First-principles data

Q: What does vdW-DF3-opt1 give for CrRu5 (P-62m)?
A: The DOS near EF (about ±0.2 eV) is 0.868 states/eV per atom.

Task: estimate the DFT (LDA) result for Pt2B (Pnnm) (P = 16 GPa).
Answer: DOS near EF (about ±0.2 eV) 0.241 states/eV per atom

Task: estimate the AM05 result for MoFeCo4Al2 (R-3m).
Answer: DOS near EF (about ±0.2 eV) 0.754 states/eV per atom, spin polarisation in the vicinity of the Fermi level 0.23 % and max. atomic spin moment ms 2.808 μ_B

Q: What does DFT-PBEsol give for Ru2PtNiSi4 (Amm2)?
A: The DOS near EF (about ±0.2 eV) is 0.473 states/eV per atom.

Task: estimate the DFT-PBEsol result for HfIr5Cd4 (P4/mmm).
Answer: DOS near EF (about ±0.2 eV) 0.633 states/eV per atom

Task: estimate the PBEsol+U result for LaAuAg (I4mm).
Answer: DOS near EF (about ±0.2 eV) 0.521 states/eV per atom and mean Fermi velocity ⟨vF⟩ 5.936 10⁵ m/s

Q: What does DFT-r2SCAN give for MnCo (Pnma)?
A: The DOS near EF (about ±0.2 eV) is 0.974 states/eV per atom, the arithmetic mean of the Voigt and Reuss shear moduli is 173.7 GPa, the Young's modulus (Voigt–Reuss–Hill average) is 438.6 GPa, the Poisson's ratio νH in the Hill approximation is 0.263, the longitudinal acoustic velocity (polycrystalline average) is 7.585 km/s and the transverse sound velocity vt of the polycrystalline aggregate is 4.302 km/s.

Q: What does DFT-r2SCAN give for Mo3Rh (Pm-3n) (biaxially strained by -0.75% in the (110) plane)?
A: The DOS near EF (about ±0.2 eV) is 1.214 states/eV per atom, the E_strained − E_unstrained is 2.380 meV atom⁻¹ and the ⟨σ∥⟩ (tension positive) is -3.127 GPa.

Task: estimate the MVS result for Au (Fm-3m) (-0.75% biaxial strain in the (111) plane).
Answer: DOS near EF (about ±0.2 eV) 0.257 states/eV per atom and mean Fermi velocity ⟨vF⟩ 14.84 10⁵ m/s

Q: What does OFR2 give for Sc2FeGa4Sn2 (I4/mmm) (biaxially strained by +1.5% in the (001) plane)?
A: The DOS near EF (about ±0.2 eV) is 0.262 states/eV per atom.

Q: What does GAM give for RhLi7 (Fm-3m)?
A: The DOS near EF (about ±0.2 eV) is 0.436 states/eV per atom.

Q: What does optPBE-vdW give for CuAgIrBr6 (R3)?
A: The DOS near EF (about ±0.2 eV) is 0.894 states/eV per atom.

Task: estimate the r²SCAN+D3(BJ) result for Ti3S4Te2 (P-3m1) (biaxially strained by -1.5% in the (0001) plane).
Answer: DOS near EF (about ±0.2 eV) 0.356 states/eV per atom, E_strained − E_unstrained 4.503 meV atom⁻¹ and ⟨σ∥⟩ (tension positive) -2.198 GPa

Task: estimate the DFT (LDA) result for Ag3AuZn (C2/c).
Answer: DOS near EF (about ±0.2 eV) 0.288 states/eV per atom

Q: What does DFT-r2SCAN give for AlBSb2 (R3m) (biaxially strained by +0.75% in the (10-10) plane)?
A: The DOS near EF (about ±0.2 eV) is 0.023 states/eV per atom, the E_strained − E_unstrained is 1.293 meV atom⁻¹ and the ⟨σ∥⟩ (tension positive) is 1.171 GPa.

Q: What does DFT-r2SCAN give for Ag5Cu (P4/mmm)?
A: The DOS near EF (about ±0.2 eV) is 0.260 states/eV per atom, the arithmetic mean of the Voigt and Reuss shear moduli is 25.94 GPa, the Young's modulus (Voigt–Reuss–Hill average) is 72.15 GPa, the C11 is 149.2 GPa, the C12 is 79.28 GPa and the C13 is 103.0 GPa.

Q: What does rev-vdW-DF2 give for PuAl2 (P6/mmm) (remark: not the ground state)?
A: The DOS near EF (about ±0.2 eV) is 1.518 states/eV per atom, the mean Fermi velocity ⟨vF⟩ is 2.142 10⁵ m/s, the spin polarisation in the vicinity of the Fermi level is 60.93 % and the max. atomic spin moment ms is 5.006 μ_B.

Task: estimate the DFT-r2SCAN result for PtCuPTe2 (Cmc21) (biaxially strained by -2% in the (100) plane).
Answer: DOS near EF (about ±0.2 eV) 0.165 states/eV per atom, E_strained − E_unstrained 9.421 meV atom⁻¹ and ⟨σ∥⟩ (tension positive) -3.474 GPa

Q: What does TASK give for CoRu7 (Fm-3m) (in the unit cell of CoNi7)?
A: The DOS near EF (about ±0.2 eV) is 0.656 states/eV per atom and the max. atomic spin moment ms is 0.023 μ_B.

Q: What does DFT-r2SCAN give for Sc4PbAsTe2 (P2/m)?
A: The DOS near EF (about ±0.2 eV) is 0.372 states/eV per atom, the arithmetic mean of the Voigt and Reuss shear moduli is 43.02 GPa, the Young's modulus (Voigt–Reuss–Hill average) is 107.0 GPa, the Poisson's ratio νH in the Hill approximation is 0.243, the longitudinal acoustic velocity (polycrystalline average) is 4.576 km/s and the transverse sound velocity vt of the polycrystalline aggregate is 2.665 km/s.

Task: estimate the SCAN result for Ba2LaCoO6 (Fm-3m).
Answer: DOS near EF (about ±0.2 eV) 0.556 states/eV per atom, spin polarisation in the vicinity of the Fermi level -99.96 % and max. atomic spin moment ms 1.350 μ_B

Q: What does DFT (LDA) give for Zr6GaP2 (P-62m)?
A: The DOS near EF (about ±0.2 eV) is 0.398 states/eV per atom.

Task: estimate the HSE12 result for Sr2Co3Ag4 (Fmmm) (remark: not the ground state).
Answer: DOS near EF (about ±0.2 eV) 0.233 states/eV per atom, spin polarisation in the vicinity of the Fermi level 9.21 % and max. atomic spin moment ms 1.931 μ_B

Q: What does SCAN+rVV10 give for MnP-type tungsten monophosphide (Pnma) (+1.8% shear, axes [001] and [100])?
A: The DOS near EF (about ±0.2 eV) is 0.356 states/eV per atom.